Simulation summary

r2SCAN gives N on O's site in amorphous InGaZnO4 of low density (5.24 g/cm³) (at an O site originally bonded to Ga at 1.84 Å, Ga at 1.84 Å, Zn at 2.04 Å) (remark: a learned potential made the glass; not checked against measurements, and a related check on crystals missed; one site in one model) a V_O filling energy per ½N2 (charge 0 vacant, -1 occupied, ε_F at the CBM, negative if energy is released) of 0.61 eV and a V_O filling energy per ½N2 (charge +2 vacant, -1 occupied, ε_F at the CBM, negative if energy is released) of -0.07 eV.